| Crystal | Symmetry | Theory | Elastic stiffness c44 [GPa] | Polycrystalline Poisson's ratio ν (Hill average) | Longitudinal sound speed in the polycrystalline material [km/s] | Polycrystalline transverse sound velocity [km/s] | θ$_D$ from the mean sound velocity [K] |
|---|---|---|---|---|---|---|---|
| Cs$_5$CuAs$_2$ | #166 | MACE-MPA-0 (machine-learned potential) | 2.11 | 0.346 | 2.112 | 1.024 | 100.1 |